Calculated properties

| Crystal | Symmetry | Case | Functional | Remark | Result |
|---|---|---|---|---|---|
| ZnInGaO₄ | R3m | As_Zn defect, with the pure elements as reservoirs | r2SCAN with HSE06 band edges | an unsure finite-size correction; not checked against measurements | defect formation enthalpy with the Fermi energy at midgap -0.40 eV; equilibrium charge state for a mid-gap Fermi level 3 e |
| CuAu-ordered GaAlAs₂ | P-4m2 | Si_Al defect, an ordered alloy, with the pure elements as reservoirs | HSE06 | not checked against measurements | defect formation enthalpy with the Fermi energy at midgap 1.29 eV; equilibrium charge state for a mid-gap Fermi level 1 e; ΔE_f(q = +1) with the Fermi energy at the VBM 0.37 eV |
| alpha-Ga₂O₃ | - | P_Ga defect, with the pure elements as reservoirs | r2SCAN with HSE06 band edges | not checked against measurements | defect formation enthalpy with the Fermi energy at midgap -0.06 eV; equilibrium charge state for a mid-gap Fermi level 2 e |
| rutile SnO₂ | P4₂/mnm | Y_Sn defect, with the pure elements as reservoirs | HSE06 | a lower state may be missing; a hybrid suits this metal reservoir poorly; not checked against measurements | defect formation enthalpy with the Fermi energy at midgap -2.98 eV; equilibrium charge state for a mid-gap Fermi level -1 e; ΔE_f(q = +1) with the Fermi energy at the VBM -2.16 eV; ΔE_f(q = 0) with the Fermi energy at the VBM -2.07 eV; ΔE_f(q = -1) with the Fermi energy at the VBM -1.55 eV |
| GeSi3 | P-4m2 | interstitial Ag, an ordered alloy, with the pure elements as reservoirs | HSE06 | a lower state may be missing; not checked against measurements | defect formation enthalpy with the Fermi energy at midgap 2.27 eV; equilibrium charge state for a mid-gap Fermi level 1 e; ΔE_f(q = +1) with the Fermi energy at the VBM 1.80 eV; ΔE_f(q = 0) with the Fermi energy at the VBM 2.69 eV |
| Al₇BN₈ | Cm | Hf_B defect, an ordered alloy, with the pure elements as reservoirs | HSE06 | a lower state may be missing; a hybrid suits this metal reservoir poorly; not checked against measurements | defect formation enthalpy with the Fermi energy at midgap -2.56 eV; equilibrium charge state for a mid-gap Fermi level 1 e; ΔE_f(q = +1) with the Fermi energy at the VBM -5.09 eV; ΔE_f(q = -1) with the Fermi energy at the VBM 3.96 eV |
| sinoite (Si₂ON₂) | - | Crᵢ defect, with the pure elements as reservoirs | r2SCAN with HSE06 band edges | a lower state may be missing; not checked against measurements | defect formation enthalpy with the Fermi energy at midgap 2.63 eV; equilibrium charge state for a mid-gap Fermi level 1 e |
| HfZrO₄ | Cmmm | Mgᵢ defect, with the pure elements as reservoirs | r2SCAN with HSE06 band edges | a lower state may be missing; not checked against measurements | defect formation enthalpy with the Fermi energy at midgap -1.97 eV; equilibrium charge state for a mid-gap Fermi level 2 e |
| ferroelectric LiNbO₃ | R3c | Si_Li defect, with the pure elements as reservoirs | r2SCAN with HSE06 band edges | not checked against measurements | defect formation enthalpy with the Fermi energy at midgap -2.83 eV; equilibrium charge state for a mid-gap Fermi level 3 e |
| β-MoSi₂ | - | Oᵢ defect, with the pure elements as reservoirs | r2SCAN with HSE06 band edges | an unsure finite-size correction; a lower state may be missing; not checked against measurements | defect formation enthalpy with the Fermi energy at midgap 0.74 eV; equilibrium charge state for a mid-gap Fermi level 0.00 e |
| alpha-TeO₂ | - | Hᵢ defect, with the pure elements as reservoirs | rev-vdW-DF2 with HSE06 band edges | not checked against measurements | defect formation enthalpy with the Fermi energy at midgap -0.27 eV; equilibrium charge state for a mid-gap Fermi level 1 e |
| alpha-GeTe | R3m | Ta on Ge's site, with the pure elements as reservoirs | rev-vdW-DF2 with HSE06 band edges | not checked against measurements | defect formation enthalpy with the Fermi energy at midgap 1.81 eV; equilibrium charge state for a mid-gap Fermi level 1 e |